Calculated properties

Within RPBE on r2SCAN geometries, Be impurity in ruthenium metal (Ru) [P6_3/mmc, no. 194] (remark: the same calculation in r2SCAN missed its lab check on differences between solutes) is found to have an equilibrium activation enthalpy of vacancy-assisted diffusion, with its most stable site as the zero of energy of 3.97 eV.
In substituted at the Ta position in non-crystalline Ir45Ta55 (arithmetic mean over sites) was studied in PBEsol on r2SCAN geometries (remark: not checked against measurements; a learned potential made the glass; only 2 sites gave a value), where its substitution energy relative to bulk In and bulk Ta equals 1.19 eV.
An ordered alloy with Mg on 1 of 8 In sites in InP [F-43m] (neutral In7MgP8 cell of symmetry F-43m, in shear on (111) along [11-2], other stresses relaxed) was studied in r2SCAN meta-GGA, where its length of the most stretched In–P bond at 36.8% shear strain equals 2.660 Å, its length of the most stretched In–P bond at 38.5% shear strain equals 2.674 Å, its length of the most stretched In–P bond at 40.2% shear strain equals 2.695 Å and its length of the most stretched In–P bond at 42% shear strain equals 2.725 Å.
the gas-phase dissociation AsMe2(OtBu) → AsMe(OtBu) + CH3 was studied in ωB97M-V//ωB97X-D3(BJ) (remark: not checked against measurements), where its bond cleavage energy at 0 K equals 2.69 eV.
A B_{C}-B_{C} pair in 3C-carborundum (3C polytype, charge -1, spin 1/2, about C2v symmetry, nucleus: Si with 3 C at 1.89 to 1.90 Å and 1 B at 1.92 Å, 1.92 Å from the atom with the most spin, mean of 4 alike) was studied in r2SCAN on HSE06 geometries (remark: the isotropic part lacks core polarization), where its ²⁹Si isotropic hyperfine coupling constant equals 15.8 MHz and its b(²⁹Si) (A∥ = a + 2b) equals 0.55 MHz.
Al on 1L 1T-PtSe2 (one adsorbed atom) was studied in HSE06//r2SCAN+rVV10 (remark: the same calculation in r2SCAN+rVV10 missed its lab check on barriers; the program warned about an electronic state; may depend on the cell and k-mesh), where its activation energy for adatom hopping along the easiest direction equals 0.226 eV.
The reaction Si-N + H2 → Si-H + H-N of one molecule with one Si-N bond in a-SiCN:H with 21 at.% H (modeled as Si46N32C26H28) (a single typical 1.79 Å bond between the attacked Si (bound to 4 N) and the leaving N (bound to 3 Si, angles to the bond 115° and 124°)) was studied in rev-vdW-DF2 on r2SCAN+rVV10 geometries (remark: the same calculation in r2SCAN+rVV10 missed its lab check on reaction energies; the glass is a bond-switching model; this glass's gap and easiest reactions may be those of defects), where its reaction energy relative to the gas-phase molecule and the pristine glass (negative = exothermic) equals 1.56 eV.
gaseous AsMe2(tBu) (name: (tert-butyl)dimethylarsine) was studied in G0W0@ωB97X-D3(BJ)//ωB97X-D3(BJ), where its binding energy of occupied level 1 counted down from the HOMO, degenerate levels counted once equals 8.4 eV, its binding energy of occupied level 2 counted down from the HOMO, degenerate levels counted once equals 10.1 eV, its binding energy of occupied level 3 counted down from the HOMO, degenerate levels counted once equals 10.9 eV, its binding energy of occupied level 4 counted down from the HOMO, degenerate levels counted once equals 11.9 eV, its binding energy of occupied level 5 counted down from the HOMO, degenerate levels counted once equals 13.1 eV and its binding energy of occupied level 6 counted down from the HOMO, degenerate levels counted once equals 13.5 eV.
The band of the O-H stretch of weakly hydrogen-bonded OH bonded to Si (the higher in wavenumber of 2 such; 2 modes per cell) at the reacting site before the step O-SiMe3* + BCl3 → O-BCl2* + SiMe3Cl (earlier: SiMe3(NMe2) binds at O-H and loses NMe2 as HNMe2) on OH-terminated α-cristobalite SiO2(101) with 4.9 single Si-OH groups per nm² (slab model with a cell area of 1.6 nm²) was studied in r2SCAN+rVV10, where its d_avg of the bonds involved in the stretching mode equals 0.965 Å, its Cartesian harmonic force constant k coupling the two atoms along their bond equals 48.6 eV/Å² and its H···O H-bond distance equals 2.42 Å.
Within PBEsol on HSE06 geometries, a Zn_{Ga}-V_{As} pair in gallium(III) arsenide (GaAs) (charge +1, spin 1/2, about Cs symmetry, nucleus: Ga with 4 As at 2.45 to 2.47 Å, 4.04 Å from the atom with the most spin) (remark: this charge is never the stable one) is found to have a ∫(ρ↑ − ρ↓) dV over the atom's Voronoi cell of 0.016 electrons.
Within HSE06 hybrid DFT, Co on Y's site in cubic Y2O3 [Ia-3] (on the Y site with 6 O neighbours at a mean 2.28 Å, net spin 3 μB at charge -1 and 2 μB at charge -2, in a metastable form at charge -1) (remark: a real capture probably passes through an excited state; one vibration describes it poorly; the host also self-traps holes; such barriers missed their lab check, and real ones can be far lower) is found to have a Marcus activation energy for hole capture by the defect in charge state -2 of 1.94 eV.
Within PBEsol on HSE06 geometries, Fe on Ga's site next to Sn on Ga's site in wurtzite GaN [P63mc] (charge +1, spin 5/2, about Cs symmetry, nucleus: Ga with 4 N at 1.95 Å, 3.18 Å from the atom with the most spin) (remark: the isotropic part lacks core polarization) is found to have a Fermi contact term for ⁶⁹Ga of 7.93 MHz and a b(⁶⁹Ga) (axial hf term, A∥ = a + 2b) of 1.49 MHz.
a shorted capacitor of wurtzite Zn0.67Mg0.33O (0001) between N-ended ZrN(111) electrodes (8 cation planes thick, ordered alloy with zigzag chains of the rarer cation, rock-salt ZrN strained to fit the film, abrupt single-domain model) was studied in r2SCAN+rVV10 (remark: not checked against measurements; an electrode reconstructed), where its mid-film ε⊥ (vs. bulk clamped to the film's in-plane lattice) equals -0.2 %.
The reaction In-O + NH3 → In-NH2 + H-O of one molecule with one In-O bond in amorphous phase of In2O3 (at one representative 2.16 Å In–O bond, attacked In coordinated by 6 O, leaving O by 4 In at 100°, 110° and 127° to that bond) was studied in transition-state theory on r2SCAN+rVV10 (remark: not checked against measurements; a learned potential made the glass; other bonds change too; the search is unsure in glasses with a metal; no tunnelling or back reaction), where its log10(r/s⁻¹) for the per-bond rate r at 400 °C and an equilibrium gas pressure of 1 bar equals -15.4 and its log10(r/s⁻¹) for the per-bond rate r at 900 °C and an equilibrium gas pressure of 1 bar equals -7.1.
Within r2SCAN meta-GGA, a Zn atom (bonded to 4 O; 3.80 Å from the defect) at an O vacancy with one H 2.2 Å away (charge -1; as H on metal; the missing O was bonded to 1 In and 3 Zn; the metals nearest to the vacant site are Zn at 1.5 Å, In at 1.9 Å, Zn at 2.4 Å, Zn at 2.5 Å and Zn at 3.7 Å) in a-InGaZnO (In:Ga:Zn = 2:1:2) (remark: such values missed their lab check; a learned potential made the glass; metals trap two of the electrons, and in HSE06 such forms are almost never as stable as charge +1) is found to have a ⁶⁷Zn quadrupolar coupling constant C_Q of -16.8 MHz and a quadrupole asymmetry parameter η of 0.20.
parallel-stacked bilayer H-WTe2 (AbA BcB) (site order: bottom to top, uppercase = anion) was studied in rev-vdW-DF2 (remark: not checked against measurements), where its valence band maximum with respect to the top-surface vacuum level equals -4.908 eV and its E_CBM w.r.t. the vacuum above the top surface equals -3.836 eV.
the post-reactive complex for MoI4 + Zn(C2H5)2 → Mo(C2H5)I3 + Zn(C2H5)I (ligand exchange, gas phase) (triplet electronic state) was studied in ωB97X-D3(BJ), where its scissile Mo–I bond distance equals 2.80 Å, its MBO(Mo–I) for the bond broken during the reaction equals 0.70, its scissile Zn–C bond distance equals 4.81 Å, its MBO(Zn–C) for the bond broken during the reaction equals 0.00, its r_Mo–C (bond formed during the reaction) equals 2.08 Å and its MBO(Mo–C) for the bond formed during the reaction equals 1.05.
tantalum trialuminide (TaAl3) [I4/mmm, no. 139] (D0₂₂ lattice compressed along [001] under uniaxial stress, transverse and shear stresses relaxed) was studied in r2SCAN meta-GGA, where its compressive true stress σ_true at 0.8% compressive strain equals 2.29 GPa, its compressive true stress σ_true at 2% compressive strain equals 5.85 GPa, its compressive true stress σ_true at 4% compressive strain equals 12.0 GPa, its compressive true stress σ_true at 6% compressive strain equals 18.3 GPa, its compressive true stress σ_true at 8% compressive strain equals 24.5 GPa and its compressive true stress σ_true at 10% compressive strain equals 30.2 GPa.
an adlayer of vtms on Al/Cu-terminated η2-CuAl(001) (axes b < c < a) (1.48 nm² cell, vtms: vinyltrimethylsilane, SiC5H12) was studied in r2SCAN+rVV10//rev-vdW-DF2 (remark: not checked against measurements), where its integral adsorption energy per adsorbate at 0.7 nm⁻² (negative if bound) equals -1.64 eV, its integral adsorption energy per adsorbate at 1.4 nm⁻² (negative if bound) equals -1.63 eV, its integral adsorption energy per adsorbate at 2.0 nm⁻² (negative if bound) equals -1.56 eV and its integral adsorption energy per adsorbate at 2.7 nm⁻² (negative if bound) equals -1.38 eV.
Within r2SCAN-D4/SMD//B3LYP-D4 with no outer waters, the aqueous conversion of [Co(C2H8N2)3]²⁺ (octahedral, quartet, ligand bound by 6 amine N) to [Co(C2H8N2)3]²⁺ (octahedral, doublet, ligand bound by 6 amine N) (ligand, in any protonation state: ethylenediamine) (remark: not checked against measurements) is found to have a ΔG° at 25 °C of 13.6 kJ/mol.
Within HSE06 on r2SCAN geometries, an In atom (bonded to 6 O; to 5 O without the defect; 3.92 Å from the defect) at an O vacancy holding one H (charge -1; as H on metal; the missing O was bonded to 4 In; nearest metals In at 1.6 Å, In at 2.0 Å, In at 2.3 Å, In at 2.7 Å and In at 3.8 Å) in a-InGaZnO (In:Ga:Zn = 4:1:1) (remark: such values missed their lab check, which had only other elements; a learned potential made the glass; it may ionize in a larger cell; metals trap two of the electrons, and in HSE06 such forms are almost never as stable as charge +1) is found to have a ¹¹⁵In quadrupolar coupling constant C_Q of -236 MHz.
Within rev-vdW-DF2, Ir(CH2CHCH2)3* dissociation to Ir(CH2CHCH2)2* + CH2CHCH2* on CH2CHCH2-precovered Ir(111) (1.9 CH2CHCH2 nm⁻²) (periodic surface cell of 1.61 square nanometres) (remark: this method missed its lab check on clean surfaces' barriers) is found to have an Ea from the adsorbed reactant of 0.60 eV.
a SnS-type SiGeSeTe monolayer with Si and Se on top and Ge and Te on the bottom (diagonal-displacement phase, variable-cell relaxed) was studied in DFT-LDA (remark: not checked against measurements; the gap closes away from the polar form, so it's sensitive to the k-mesh; the gap closes, so it's sensitive to the k-mesh), where its total energy minus that of the polar form equals 18.71 meV per 4-atom cell.
Within r2SCAN meta-GGA, an O vacancy with added F near the interface of amorphous La2O3 on amorphous SiO2 (6.1 Å into the amorphous La2O3 from interface 1) (remark: one site in one model; a nearby site is lower; a lower state of another sort isn't counted; a lower structure may be missing; includes a wider rearrangement of the stack; not checked against measurements) is found to have an Eb(F) at constant q = +2 (vs. free F atom, Eb > 0 means bound) of 4.93 eV and an energy gain on capture of a free F atom (positive if bound), Fermi level at the centre of the a-La2O3 gap of 6.47 eV.